Simulation summary

Calculations on the aqueous oxidation of the Si-H bond of Si-H at a corner of a ten-atom cage cut from silicon and capped with H, as on a (111) face (a cluster model of silicon) by HO2⁻ (multistep oxidation in 1 M etchant with 3 extra explicit solvent waters) with ωB97M-V/SMD//B3LYP-D4 (remark: this method missed its lab check) yield a Gibbs energy of the reactant complex relative to the separated reactants (25 °C) of 16.5 kJ/mol, a Gibbs energy of the first transition state relative to the separated reactants (Si-O forms, 25 °C) of 27.5 kJ/mol, a Gibbs energy of the intermediate relative to the separated reactants (adduct, 25 °C) of 16.1 kJ/mol and a Gibbs energy of the product complex relative to the separated reactants (25 °C) of -409.5 kJ/mol.
With PBE0-D3(BJ)/SMD//B3LYP-D4, we obtain for the aqueous oxidation of the Si-Si bond of SiH3-SiH3 (a cluster model of silicon) by peracetic acid with HF (one-step oxidation mechanism, with 3 additional explicit waters, etchant as a preformed complex at 1 M) (remark: this method missed its lab check) a Gibbs energy of the reactant complex relative to the separated reactants (25 °C) of 23.4 kJ/mol, a Gibbs energy of the transition state relative to the separated reactants (2 Si-O bonds form, Si-Si breaks, O-O breaks and 4 H transfers, 25 °C) of 105.6 kJ/mol and a Gibbs energy of the product complex relative to the separated reactants (25 °C) of -457.8 kJ/mol.
Calculations on the aqueous cleavage of the Al-N bond of Al(OH)2(H2O)-NHAl(OH)2(H2O) (a cluster model of AlN) by HBr (3 further explicit waters, etchant at 1 mol/L, its parts already together, direct path with no adduct) with ωB97M-V/C-PCM//B3LYP-D4 (remark: this method missed its lab check; includes the metal's uptake of water; the metal may hold too few waters; forms with a further bridge, which can be much lower, were left out) yield a Gibbs energy of the reactant complex relative to the separated reactants (25 °C) of -44.0 kJ/mol, a Gibbs energy of the transition state relative to the separated reactants (Al-Br forms and Al-N breaks, 25 °C) of 13.3 kJ/mol and a Gibbs energy of the product complex relative to the separated reactants (25 °C) of -73.8 kJ/mol.
With PBE0-D3(BJ)/SMD//B3LYP-D4, we obtain for the hydrolysis of the Si–Cl bond in SiH(SiH₃)₂–Cl (a cluster model of halogen-etched silicon) in aqueous solution (in neat water with 3 additional explicit waters, associative route) (remark: this method missed its lab check) a Gibbs energy of the reactant complex relative to the separated reactants (25 °C) of 23.1 kJ/mol, a Gibbs energy of the intermediate relative to the separated reactants (adduct, 25 °C) of 20.6 kJ/mol, a Gibbs energy of the second transition state relative to the separated reactants (Si-Cl breaks and H transfer, 25 °C) of 22.0 kJ/mol and a Gibbs energy of the product complex relative to the separated reactants (25 °C) of 2.9 kJ/mol.
Calculations on the breaking of the Si-O bond in a cluster model of SiO₂, Si(OSiH₃)F₂-OSiH₃, on reaction with H₃PO₄ in the aqueous phase (explicit solvation by 3 further H2O, 1 mol dm⁻³ etchant, by an associative mechanism) with PBE0-D3(BJ)/SMD//B3LYP-D4 (remark: this method missed its lab check) yield a Gibbs energy of the reactant complex relative to the separated reactants (25 °C) of 26.0 kJ/mol, a Gibbs energy of the first intermediate relative to the separated reactants (adduct, 25 °C) of 39.6 kJ/mol, a Gibbs energy of the second intermediate relative to the separated reactants (adduct, 25 °C) of 54.8 kJ/mol, a Gibbs energy of the third transition state relative to the separated reactants (Si-O breaks, 25 °C) of 60.1 kJ/mol and a Gibbs energy of the product complex relative to the separated reactants (25 °C) of 36.5 kJ/mol.
With ωB97M-V/C-PCM//B3LYP-D4, we obtain for the aqueous cleavage of the Si-Si bond of SiH2(OH)-SiF3 (a cluster model of silicon) by OH⁻ (3 further explicit waters, etchant at 1 mol/L, associative path) (remark: this method missed its lab check) a Gibbs energy of the reactant complex relative to the separated reactants (25 °C) of -25.2 kJ/mol, a Gibbs energy of the first transition state relative to the separated reactants (Si-O forms and 2 H transfers, 25 °C) of 13.3 kJ/mol, a Gibbs energy of the first intermediate relative to the separated reactants (adduct, 25 °C) of -38.5 kJ/mol, a Gibbs energy of the second transition state relative to the separated reactants (Si-Si breaks, 25 °C) of -35.1 kJ/mol, a Gibbs energy of the second intermediate relative to the separated reactants (with the bond broken and a new group on the center, 25 °C) of -77.3 kJ/mol and a Gibbs energy of the third transition state relative to the separated reactants (2 Si-O bonds form and H transfer, 25 °C) of -24.5 kJ/mol.
Calculations on OH⁻-induced rupture of the Si–C bond of Si(OH)F₂-CH₂SiH₃ (a molecular model of SiC or SiCO) in aqueous media (explicit solvation by 3 further H2O, 1 mol dm⁻³ etchant, by an associative mechanism) with LC-ωPBE-D3(BJ)/SMD//B3LYP-D4 (remark: this method missed its lab check) yield a Gibbs energy of the reactant complex relative to the separated reactants (25 °C) of -23.9 kJ/mol, a Gibbs energy of the first transition state relative to the separated reactants (Si-O forms and 2 H transfers, 25 °C) of 34.4 kJ/mol, a Gibbs energy of the intermediate relative to the separated reactants (adduct, 25 °C) of -31.3 kJ/mol, a Gibbs energy of the second transition state relative to the separated reactants (Si-C breaks and H transfer, 25 °C) of 105.7 kJ/mol and a Gibbs energy of the product complex relative to the separated reactants (25 °C) of -105.0 kJ/mol.
With ωB97M-V/C-PCM//B3LYP-D4, we obtain for OH⁻-induced Si–N scission of Si(OSiH₃)(NH₂)₂-NHSiH₃ (SiON cluster model) in water (explicit solvation by 3 further H2O, 1 mol dm⁻³ etchant, by an associative mechanism) (remark: this method missed its lab check) a Gibbs energy of the reactant complex relative to the separated reactants (25 °C) of 34.4 kJ/mol, a Gibbs energy of the first transition state relative to the separated reactants (Si-O forms, 25 °C) of 54.9 kJ/mol, a Gibbs energy of the first intermediate relative to the separated reactants (adduct, 25 °C) of 16.9 kJ/mol, a Gibbs energy of the second transition state relative to the separated reactants (H transfer, 25 °C) of 57.9 kJ/mol, a Gibbs energy of the second intermediate relative to the separated reactants (adduct, 25 °C) of 62.5 kJ/mol and a Gibbs energy of the product complex relative to the separated reactants (25 °C) of -15.0 kJ/mol.
With r2SCAN-D4/SMD//B3LYP-D4, we obtain for H₃PO₄-promoted Si–N hydrolysis of the silicon nitride model cluster Si(NH₂)F₂-NHSiH₃ in water (explicit solvation by 3 further H2O, 1 mol dm⁻³ etchant, by an associative mechanism) (remark: this method missed its lab check) a Gibbs energy of the reactant complex relative to the separated reactants (25 °C) of 22.2 kJ/mol, a Gibbs energy of the first transition state relative to the separated reactants (Si-O forms, 25 °C) of 40.2 kJ/mol, a Gibbs energy of the first intermediate relative to the separated reactants (adduct, 25 °C) of -21.0 kJ/mol, a Gibbs energy of the second transition state relative to the separated reactants (Si-O forms, 25 °C) of 0.7 kJ/mol, a Gibbs energy of the second intermediate relative to the separated reactants (adduct, 25 °C) of -21.1 kJ/mol and a Gibbs energy of the third transition state relative to the separated reactants (2 H transfers, 25 °C) of -15.1 kJ/mol.
With PBE0-D3(BJ)/SMD//B3LYP-D4, we obtain for Ga-As bond oxidation in an aqueous medium with H₂O₂ as the oxidizing agent (GaAs represented by a GaCl₂(H₂O)-AsH₂ cluster) (multistep oxidation in 1 M etchant with 3 extra explicit solvent waters) (remark: this method missed its lab check; includes the metal's uptake of water; the metal may hold too few waters) a Gibbs energy of the reactant complex relative to the separated reactants (25 °C) of 3.4 kJ/mol, a Gibbs energy of the first transition state relative to the separated reactants (As-O forms, O-O breaks and 3 H transfers, 25 °C) of 76.1 kJ/mol, a Gibbs energy of the intermediate relative to the separated reactants (with the bond whole and no new group other than water on the metal after the oxidant has split, 25 °C) of -273.8 kJ/mol and a Gibbs energy of the product complex relative to the separated reactants (25 °C) of -302.2 kJ/mol.
With ωB97M-V/C-PCM//B3LYP-D4, we obtain for aqueous-phase, H₂PO₄⁻-mediated Si–N hydrolysis of the SiN_x cluster model Si(OH)₃-NHSiH₃ (explicit solvation by 3 further H2O, 1 mol dm⁻³ etchant, by an associative mechanism) (remark: this method missed its lab check) a Gibbs energy of the reactant complex relative to the separated reactants (25 °C) of 0.3 kJ/mol, a Gibbs energy of the first transition state relative to the separated reactants (Si-O forms, 25 °C) of 55.5 kJ/mol, a Gibbs energy of the first intermediate relative to the separated reactants (adduct, 25 °C) of 44.8 kJ/mol, a Gibbs energy of the second intermediate relative to the separated reactants (adduct, 25 °C) of 23.6 kJ/mol, a Gibbs energy of the third transition state relative to the separated reactants (Si-N breaks, 25 °C) of 28.3 kJ/mol and a Gibbs energy of the product complex relative to the separated reactants (25 °C) of -20.4 kJ/mol.
Calculations on the aqueous reaction of H₂SO₄ with Si(NH₂)₃–NHSiH₃ (a molecular model of silicon nitride) to cleave the Si–N linkage (3 extra explicit H2O, [preassociated etchant] = 1 M, associative mechanism) with PBE0-D3(BJ)/SMD//B3LYP-D4 (remark: this method missed its lab check) yield a Gibbs energy of the reactant complex relative to the separated reactants (25 °C) of -49.0 kJ/mol, a Gibbs energy of the first transition state relative to the separated reactants (Si-O forms, 25 °C) of -38.0 kJ/mol, a Gibbs energy of the first intermediate relative to the separated reactants (adduct, 25 °C) of -54.7 kJ/mol, a Gibbs energy of the second intermediate relative to the separated reactants (adduct, 25 °C) of -100.6 kJ/mol, a Gibbs energy of the third transition state relative to the separated reactants (H transfer, 25 °C) of -101.6 kJ/mol and a Gibbs energy of the third intermediate relative to the separated reactants (adduct, 25 °C) of -106.0 kJ/mol.
Calculations on the aqueous cleavage of the Si-Ge bond of SiH2(OH)-Ge(SiH3)3 (a cluster model of SiGe) by F⁻ (3 further explicit waters, etchant at 1 mol/L, associative path) with PBE0-D3(BJ)/SMD//B3LYP-D4 (remark: this method missed its lab check) yield a Gibbs energy of the reactant complex relative to the separated reactants (25 °C) of 14.3 kJ/mol, a Gibbs energy of the first transition state relative to the separated reactants (Si-F forms, 25 °C) of 41.7 kJ/mol, a Gibbs energy of the first intermediate relative to the separated reactants (adduct, 25 °C) of 21.8 kJ/mol, a Gibbs energy of the second transition state relative to the separated reactants (Si-Ge breaks, 25 °C) of 48.5 kJ/mol, a Gibbs energy of the second intermediate relative to the separated reactants (with the bond broken and a new group on the center, 25 °C) of -2.0 kJ/mol and a Gibbs energy of the third transition state relative to the separated reactants (H transfer, 25 °C) of 17.9 kJ/mol.
With PBE0-D3(BJ)/SMD//B3LYP-D4, we obtain for the cleavage of the Si-O bond in SiH(SiH₃)₂-OH (Si cluster model) by aqueous HF (explicit solvation by 3 further H2O, 1 mol dm⁻³ etchant, by an associative mechanism) (remark: this method missed its lab check) a Gibbs energy of the reactant complex relative to the separated reactants (25 °C) of 17.1 kJ/mol, a Gibbs energy of the intermediate relative to the separated reactants (adduct, 25 °C) of 58.9 kJ/mol and a Gibbs energy of the product complex relative to the separated reactants (25 °C) of 14.0 kJ/mol.
Calculations on the breaking of the Si-O bond in a cluster model of SiO₂, Si(OH)₃-OSiH₃, on reaction with HF in the aqueous phase (explicit solvation by 3 further H2O, 1 mol dm⁻³ etchant, by an associative mechanism) with DLPNO-CCSD(T)/CBS//B3LYP-D4 plus ωB97M-V/SMD solvation (remark: this method missed its lab check) yield a Gibbs energy of the reactant complex relative to the separated reactants (25 °C) of 22.3 kJ/mol, a Gibbs energy of the first transition state relative to the separated reactants (Si-F forms and 2 H transfers, 25 °C) of 66.8 kJ/mol, a Gibbs energy of the first intermediate relative to the separated reactants (adduct, 25 °C) of 42.7 kJ/mol, a Gibbs energy of the second intermediate relative to the separated reactants (adduct, 25 °C) of 45.6 kJ/mol and a Gibbs energy of the product complex relative to the separated reactants (25 °C) of 10.1 kJ/mol.
Calculations on the Si–O bond-breaking reaction of the SiO₂ model cluster Si(OH)F₂-OSiH₃ with HO₂⁻ (O–O bond retained) in water (explicit solvation by 3 further H2O, 1 mol dm⁻³ etchant, by an associative mechanism) with ωB97M-V/SMD//B3LYP-D4 (remark: this method missed its lab check) yield a Gibbs energy of the reactant complex relative to the separated reactants (25 °C) of -37.3 kJ/mol, a Gibbs energy of the first transition state relative to the separated reactants (Si-O forms, 25 °C) of 8.2 kJ/mol, a Gibbs energy of the first intermediate relative to the separated reactants (adduct, 25 °C) of -38.2 kJ/mol, a Gibbs energy of the second transition state relative to the separated reactants (Si-O forms, 25 °C) of -7.1 kJ/mol, a Gibbs energy of the second intermediate relative to the separated reactants (adduct, 25 °C) of -8.5 kJ/mol and a Gibbs energy of the third transition state relative to the separated reactants (2 H transfers, 25 °C) of 32.0 kJ/mol.